{"compound": "SnSbTe", "space_group": "No. 129", "method": "r²SCAN", "V/N [Å³ per atom]": 31.5}
{"compound": "Ba6Pd2Si", "space_group": "P-62m", "system": "wavelength: 633, thickness: 10", "method": "PBEsol, for the best-conducting or the mean polarisation", "energy of the lowest-lying plasmon mode for the most conducting or the mean polarization [eV]": 7.82}
{"compound": "antifluorite rubidium selenide", "space_group": "No. 225", "method": "r²SCAN", "density [g cm⁻³]": 3.18, "decomposition energy ΔEd (compound minus competing phases) [meV per atom]": -180, "cohesive energy of the solid [eV per atom]": 2.60, "experimental value": "density = 3.22 g/cm³, cohesive energy = 2.78 eV per atom (heats of formation)"}
{"compound": "Ba2CdWO6", "space_group": "No. 164", "method": "a calculation of effective masses (r2SCAN on HSE06's structure, without spin-orbit coupling)", "minimum eigenvalue of the hole effective-mass tensor [m0]": 2.93, "effective hole mass mh* along the direction of largest mass [m0]": 7.23, "energy separation between the highest and second-highest valence bands at the VBM k-point [eV]": 0.12, "closest approach in energy of the next band to the lowest conduction band in the vicinity of the CBM [eV]": 0.59, "minimum splitting between the top two valence bands near the VBM [eV]": 0.00}